| Crystal | Symmetry | Functional | G_Hill [GPa] | VRH-averaged elastic modulus E [GPa] | Second-order elastic constant C11 [GPa] | Second-order elastic constant C12 [GPa] | Second-order elastic constant C13 [GPa] | Second-order elastic constant C33 [GPa] |
|---|---|---|---|---|---|---|---|---|
| Sc2InAlC | P4/mmm, no. 123 | PET-OMAD-S (machine-learned potential) | 76.23 | 184.3 | 222.7 | 23.40 | 66.87 | 189.6 |
| FrInTe2 | P6_3/mmc, no. 194 | PET-MAD-S 1.6 (machine-learned potential) | 12.85 | 33.52 | 41.24 | 22.85 | 17.35 | 61.88 |